Computed values

Within optPBE-vdW, MgAgGaTe₃ [No. 8] is found to have an incompressibility of 37 GPa. Within PBEsol, Ag₂Al₂TeSe₃ [No. 6] is found to have an incompressibility of 49 GPa. Within PBEsol, YNiInSi₂ [No. 119] is found to have an incompressibility of 110 GPa. Within PBEsol, AgAlGeSe2S2 [C2] is found to have an incompressibility of 39 GPa. BaBiAsO6 [P312] was studied in LDA, where its incompressibility equals 101 GPa. Within PBEsol, K₂HfF₄BrCl [No. 8] is found to have an incompressibility of 15 GPa. Zn6SSe2Te3 [Pm] was studied in PBEsol, where its incompressibility equals 58 GPa. CdZn₂STe₂ [No. 21] was studied in PBEsol, where its incompressibility equals 59 GPa. Within PET-OMat-S (machine-learned potential), In2AlGaB2Sb6 [P1] is found to have an incompressibility of 52 GPa. NiSbSe [Pmn21] was studied in PBEsol, where its incompressibility equals 104 GPa. BaAl2S4 [I422] was studied in r²SCAN, where its incompressibility equals 36 GPa. LiAg₃I₄ [No. 121] was studied in GFN1-xTB (tight binding), where its incompressibility equals 38 GPa. Within PBEsol, Hf₄AsGaN₂ [No. 187] is found to have an incompressibility of 177 GPa. Within MACE-MPA-0+D3(BJ) (machine-learned potential), BaO₄Br₂ [No. 68] is found to have an incompressibility of 24 GPa. Within PET-OMat-S (machine-learned potential), Al₄PNSb₂ [No. 38] is found to have an incompressibility of 67 GPa. Within PBEsol, FrCdI2Cl [P4/mmm] is found to have an incompressibility of 27 GPa.